Calculated properties

Compound; Case; Method; Remark; Result
dried amorphous SiO2 surface exposing strained Si sites (free OH density 1.4 nm⁻²); "reaction PH2(tBu) → C4H10P* + H* (by P-H scission, with the H going to the surface's O, opening one of the surface's Si-O bonds; PH2(tBu) = (tert-butyl)phosphine), surface cell area 1.45 nm²"; rev-vdW-DF2//r2SCAN+rVV10; "r2SCAN+rVV10 missed its lab check on barriers; one patch of a glass that a learned potential made; the slab has a lower form"; "ΔE‡ (from the adsorbed state) 0.91 eV; TS energy relative to separated reactants -0.27 eV"
clean (100) surface of TiN; "reaction hexyne → C6H9* + H* (by C-H scission, on the surface's metal atoms; hexyne = 3-hexyne), surface cell area 1.16 nm²"; RPBE//r2SCAN+rVV10; r2SCAN+rVV10 missed its lab check on barriers; "ΔE‡ (from the adsorbed state) 1.32 eV; TS energy relative to separated reactants 1.65 eV"
otherwise hydrogen-terminated Si(001) 2x1 surface with rebonded SB-type steps; "reaction GeH3* + H* → GeH2* + H2(g) (elimination from an adsorbed fragment; the group's H leaves with the other site's H, and its Ge atom bonds to that site) at two neighbouring rebonded atoms at a step's foot (Si-GeH3 and Si-H), 4.73 nm² supercell"; rev-vdW-DF2//r2SCAN+rVV10; not checked against measurements; "forward activation energy 2.56 eV; backward barrier from the adsorbed products 1.69 eV"
fluorinated monoclinic HfO2(-111), with 18.3 F per nm²; etch step *HfF4 + *O + HF(g) + H2O(g) → *HfF4-F + *O-H + H2O(g) (HF splitting its H-F bond over HfF4 and O, with H2O as the proton's relay), at a site where one Hf atom starts bonded to O at 1.96, O at 1.98, O at 2.22, F at 2.01, F at 2.05, F at 2.14, F at 2.34 Å, 1.31 nm² cell; rev-vdW-DF2//r2SCAN+rVV10; "not checked against measurements; a barrierless path may exist; a better way to the gas may need less; a higher saddle may lie on the way; a lower path may exist; no saddle was found; other bonds change too; the surface is metastable, as it has a lower form"; activation energy from the initial state 2.41 eV
Ge(110), with one H on each top Ge atom; etch step (*Ge)(*GeH)2GeH + HF(g) → (*GeH)2GeHF + *GeH (HF breaking the Ge-Ge back bond), 1.36 nm² cell; HSE06-D3(BJ)//r2SCAN+rVV10 with a ωB97M-V cluster correction; r2SCAN+rVV10 missed its lab check on barriers; "intrinsic activation barrier (referenced to the adsorbed reactants) 1.93 eV; barrier height relative to the separated reactants 1.83 eV; reverse activation energy 1.59 eV"
amorphous Si3N4 with 4.3 F and 4.3 NH per nm²; "etch step (*N)2SiF2 + COF2(g) → (*N)SiF3 + *N(COF) (COF2 breaking the Si-N back bond; once the site has reacted with 1 HF), at the Si that starts bonded to F at 1.58, F at 1.58, N at 1.72 and N at 1.74 Å, whose 1.72 Å bond breaks, 1.16 nm² cell"; r2SCAN+rVV10; "this method missed its lab check on barriers; its edge-sharing tetrahedra may be unusually reactive; one patch of a glass that a learned potential made; one site of one small amorphous model; the surface is metastable, as it has a lower form"; "intrinsic activation barrier (referenced to the adsorbed reactants) 0.90 eV; barrier height relative to the separated reactants 0.43 eV; reverse activation energy 1.74 eV; overall energy barrier (largest rise from any state to a later one) 0.90 eV"
clean (111) surface of palladium; etch step CH3Cl(g) → CH3 (on 1 Pd) + Cl (on 3 Pd) (CH3Cl breaking its C-Cl bond), 1.05 nm² supercell; RPBE//r2SCAN+rVV10; "not checked against measurements; its electronic state is in doubt"; "ΔE‡ relative to the adsorbed state 1.04 eV; TS energy relative to separated reactants 1.20 eV; reverse activation energy 1.49 eV; overall barrier (largest rise from any state to a later one) 1.20 eV"
bare bixbyite Y2O3(111); ligand transfer O* + SOCl2 → O-SOCl* + Cl*, which hands Cl to a top Y atom (originally bonded to 5 O), 1.94 nm² cell; HSE06-D3(BJ)//r2SCAN+rVV10; "not checked against measurements; a lower path may exist"; "ΔE‡ relative to the adsorbed state 0.54 eV; TS energy relative to separated reactants -0.92 eV; reverse activation energy 1.32 eV"